Computed values

[r2SCAN] AgNi2Se3 (P-3m1): states at the Fermi level = 0.092 per eV per atom
[r2SCAN] Ca2Ag4Zn5 (Fmmm): states at the Fermi level = 0.44 per eV per atom
[r2SCAN] PdCuZn6 (C2/m): states at the Fermi level = 0.23 per eV per atom
[r2SCAN] Cs2KAg2F7 (I4/mmm): states at the Fermi level = 0.21 per eV per atom
[r2SCAN] Co3Sn7 (Im-3m): states at the Fermi level = 0.32 per eV per atom
[r2SCAN] Hf3Rh2Pd (Cmmm): states at the Fermi level = 0.86 per eV per atom
[r2SCAN] MgPt7 (Fm-3m): states at the Fermi level = 1.14 per eV per atom
[r2SCAN] CrPt9Al2 (P4/mmm): states at the Fermi level = 0.93 per eV per atom